r2SCAN+rVV10+SOC predicts that CSn<sub>9</sub> (R3m, no. 160) has a V/N of 31.0 A^3/atom.